Simulation summary

Ru2Al3 (space group I4/mmm, No. 139) | r²SCAN (remark: not checked against measurements) | bulk ballistic conductance per unit area along [110] at 300 K 0.514 ×10¹⁵ S/m²
Pt2Al3 (space group P-3m1, No. 164) | PBEsol + non-self-consistent spin-orbit coupling on rescaled r2SCAN geometries (remark: not checked against measurements) | bulk ballistic conductance per unit area along [0001] at 300 K 0.304 ×10¹⁵ S/m²